r2SCAN+rVV10 gives BaAg2SnSeS3 (space group P1, triclinic) an elastic constant C44 of 17.4 GPa, an elastic constant C55 of 16.1 GPa, an elastic constant C66 of 19.2 GPa, an elastic constant C14 of 4.8 GPa, an elastic constant C15 of -6.7 GPa and an elastic constant C16 of -7.0 GPa.

r2SCAN gives cadmium metagermanate ilmenite (space group R-3, rhombohedral) an elastic constant C11 of 326 GPa, an elastic constant C12 of 153 GPa, an elastic constant C13 of 104 GPa, an elastic constant C33 of 243 GPa, an elastic constant C44 of 39.2 GPa and an elastic constant C14 of 12.1 GPa.

r2SCAN+rVV10 gives WTe2 (tungsten ditelluride) (space group P-6m2, hexagonal) an elastic constant C11 of 136 GPa, an elastic constant C12 of 28.6 GPa, an elastic constant C13 of 13.0 GPa, an elastic constant C33 of 36.0 GPa and an elastic constant C44 of 6.7 GPa.

r2SCAN gives K2MgPt2O6 (space group C2/m) an elastic constant C46 of 12.1 GPa.

r2SCAN predicts that Y3SbO3 (space group C2/m, monoclinic) has an elastic constant C11 of 168 GPa, an elastic constant C12 of 79.2 GPa, an elastic constant C13 of 65.2 GPa, an elastic constant C22 of 203 GPa, an elastic constant C23 of 79.0 GPa and an elastic constant C33 of 155 GPa.

r2SCAN+U+rVV10 predicts that MnPdO4 (space group C2/m, monoclinic) has an elastic constant C11 of 76.1 GPa, an elastic constant C12 of 29.5 GPa, an elastic constant C13 of 84.0 GPa, an elastic constant C22 of 343 GPa, an elastic constant C23 of 74.4 GPa and an elastic constant C33 of 204 GPa.

r2SCAN predicts that TiSnO4 (space group Cmmm) has an elastic constant C44 of 95.6 GPa, an elastic constant C55 of 132 GPa and an elastic constant C66 of 42.8 GPa.

r2SCAN+U predicts that LiLa2MoO6 (space group P21/c) has an elastic constant C44 of 72.2 GPa, an elastic constant C55 of 61.7 GPa, an elastic constant C66 of 48.6 GPa, an elastic constant C15 of 15.9 GPa, an elastic constant C25 of -9.7 GPa and an elastic constant C35 of -3.3 GPa.

r2SCAN+rVV10 gives C8H8Cl2CoN4 (space group I4122, tetragonal) an elastic constant C11 of 28.8 GPa, an elastic constant C12 of 8.5 GPa, an elastic constant C13 of 21.9 GPa, an elastic constant C33 of 61.2 GPa, an elastic constant C44 of 14.8 GPa and an elastic constant C66 of 10.2 GPa.

r2SCAN gives Ca2Pt2GaGe3 (space group Cm) an elastic constant C11 of 87.0 GPa, an elastic constant C12 of 62.7 GPa, an elastic constant C13 of 17.8 GPa, an elastic constant C22 of 172 GPa, an elastic constant C23 of 103 GPa and an elastic constant C33 of 118 GPa.

r2SCAN+rVV10 predicts that K4SiS4 (space group P42/nmc, tetragonal) has an elastic constant C11 of 38.7 GPa, an elastic constant C12 of 25.7 GPa, an elastic constant C13 of 16.1 GPa, an elastic constant C33 of 39.8 GPa, an elastic constant C44 of 8.6 GPa and an elastic constant C66 of 23.4 GPa.

r2SCAN predicts that Mg2ZrPd3 (space group P-3m1, trigonal) has an elastic constant C11 of 173 GPa, an elastic constant C12 of 96.4 GPa, an elastic constant C13 of 80.0 GPa, an elastic constant C33 of 196 GPa, an elastic constant C44 of 23.9 GPa and an elastic constant C14 of 13.3 GPa.

r2SCAN gives Sc3CNS (space group P-3m1, trigonal) an elastic constant C11 of 266 GPa, an elastic constant C12 of 109 GPa, an elastic constant C13 of 69.2 GPa, an elastic constant C33 of 302 GPa, an elastic constant C44 of 107 GPa and an elastic constant C14 of -6.7 GPa.

r2SCAN gives Hf3B4 (space group Immm) an elastic constant C11 of 544 GPa, an elastic constant C12 of 104 GPa, an elastic constant C13 of 74.1 GPa, an elastic constant C22 of 424 GPa, an elastic constant C23 of 125 GPa and an elastic constant C33 of 434 GPa.

r2SCAN gives CaHfIr (space group P4/nmm, tetragonal) an elastic constant C11 of 114 GPa, an elastic constant C12 of 79.9 GPa, an elastic constant C13 of 56.9 GPa, an elastic constant C33 of 76.0 GPa, an elastic constant C44 of 10.7 GPa and an elastic constant C66 of 41.1 GPa.

r2SCAN gives Ag3Bi3ZrS8 (space group R-3m, rhombohedral) an elastic constant C11 of 112 GPa, an elastic constant C12 of 45.1 GPa, an elastic constant C13 of 41.6 GPa, an elastic constant C33 of 67.7 GPa, an elastic constant C44 of 10.2 GPa and an elastic constant C14 of -1.5 GPa.

r2SCAN gives Rb2ZnSi2O6 (space group C2221) an elastic constant C44 of 36.3 GPa, an elastic constant C55 of 41.7 GPa and an elastic constant C66 of 31.7 GPa.

r2SCAN gives CoNiAs (space group P4/nmm, tetragonal) (remark: elastically unstable) an elastic constant C11 of 273 GPa, an elastic constant C12 of 130 GPa, an elastic constant C13 of 133 GPa, an elastic constant C33 of 352 GPa, an elastic constant C44 of -4.0 GPa and an elastic constant C66 of 79.5 GPa.

r2SCAN predicts that CaLa2SnO6 (space group R-3, rhombohedral) has an elastic constant C15 of -17.0 GPa.

r2SCAN gives Ba8Mg2Ag (space group C2/m) an elastic constant C46 of 0.9 GPa.

r2SCAN+rVV10 gives Cs2Pt3US6 (space group Fmmm) an elastic constant C44 of 19.9 GPa, an elastic constant C55 of 11.2 GPa and an elastic constant C66 of 15.6 GPa.

r2SCAN predicts that Ca2Pd6Si3 (space group P-62m, hexagonal) has an elastic constant C11 of 161 GPa, an elastic constant C12 of 84.6 GPa, an elastic constant C13 of 92.9 GPa, an elastic constant C33 of 169 GPa and an elastic constant C44 of 48.8 GPa.

r2SCAN+U predicts that MgMn3O(PO4)3 (space group P21/m, monoclinic) has an elastic constant C11 of 103 GPa, an elastic constant C12 of 64.5 GPa, an elastic constant C13 of 65.2 GPa, an elastic constant C22 of 299 GPa, an elastic constant C23 of 48.2 GPa and an elastic constant C33 of 210 GPa.

r2SCAN+rVV10 predicts that C6H22N4O16P4Zn4 (space group P-1, triclinic) has an elastic constant C24 of -3.6 GPa, an elastic constant C25 of -1.8 GPa, an elastic constant C26 of 5.5 GPa, an elastic constant C34 of 16.8 GPa, an elastic constant C35 of 5.4 GPa and an elastic constant C36 of -2.0 GPa.